Computed values

Task: estimate the r2SCAN+U result for Mg2MnIrO6 (R3).
Answer: magnitude of the Mn spin magnetic moment with spin-orbit coupling 3.14 Bohr magnetons, magnitude of the Ir spin magnetic moment with spin-orbit coupling 0.55 Bohr magnetons and total spin magnetic moment with spin-orbit coupling 2.19 μB per formula unit

Task: estimate the r2SCAN+rVV10 result for CePtBi (F-43m).
Answer: magnitude of the Ce spin magnetic moment with spin-orbit coupling 0.90 Bohr magnetons

Task: estimate the r2SCAN+rVV10 result for CaK2PaSe4 (P2/m).
Answer: magnitude of the Pa spin magnetic moment with spin-orbit coupling 0.89 Bohr magnetons

Q: What does r2SCAN+U give for F8FrPu2 (C2/m)?
A: The magnitude of the Pu spin magnetic moment with spin-orbit coupling is 3.86 Bohr magnetons and the total spin magnetic moment with spin-orbit coupling is 8.68 μB per formula unit.

Task: estimate the DFT-r2SCAN result for FeGa2Ir4Ni (P4/mmm).
Answer: magnitude of the Fe spin magnetic moment with spin-orbit coupling 3.41 Bohr magnetons, magnitude of the Ni spin magnetic moment with spin-orbit coupling 1.08 Bohr magnetons, magnitude of the Ir spin magnetic moment with spin-orbit coupling 0.50 Bohr magnetons and total spin magnetic moment with spin-orbit coupling 6.46 μB per formula unit

Task: estimate the r2SCAN+U+rVV10 result for CsI3V (P6_3/mmc).
Answer: magnitude of the V spin magnetic moment with spin-orbit coupling 2.66 Bohr magnetons

Task: estimate the DFT-r2SCAN result for Rb3Cr2US6 (C2/m).
Answer: magnitude of the Cr spin magnetic moment with spin-orbit coupling 3.14 Bohr magnetons, magnitude of the U spin magnetic moment with spin-orbit coupling 2.03 Bohr magnetons and total spin magnetic moment with spin-orbit coupling 8.88 μB per formula unit

Q: What does r2SCAN+U give for FeNa4O6Sb (C2)?
A: The magnitude of the Fe spin magnetic moment with spin-orbit coupling is 4.02 Bohr magnetons.

Task: estimate the DFT-r2SCAN result for Al3MoPt12 (P4/mmm).
Answer: magnitude of the Mo spin magnetic moment with spin-orbit coupling 0.54 Bohr magnetons and total spin magnetic moment with spin-orbit coupling 0.57 μB per formula unit

Q: What does DFT-r2SCAN give for CrMo2W (F-43m)?
A: The magnitude of the W spin magnetic moment with spin-orbit coupling is 0.23 Bohr magnetons, the magnitude of the Cr spin magnetic moment with spin-orbit coupling is 0.73 Bohr magnetons and the total spin magnetic moment with spin-orbit coupling is 0.27 μB per formula unit.

Q: What does DFT-r2SCAN give for C14 TaCo2 (P63/mmc)?
A: The magnitude of the Co spin magnetic moment with spin-orbit coupling is 1.63 Bohr magnetons and the total spin magnetic moment with spin-orbit coupling is 3.17 μB per formula unit.

Task: estimate the r2SCAN+U+rVV10 result for Cl6CuK2Pb (P2_1/c).
Answer: magnitude of the Cu spin magnetic moment with spin-orbit coupling 0.58 Bohr magnetons